DFT results

Q: What does GGA-PBE give for Pt3Pd2Ni3Si4 (Pm)?
A: The mean nearest-neighbour (NN) separation for platinum is 2.450 Å.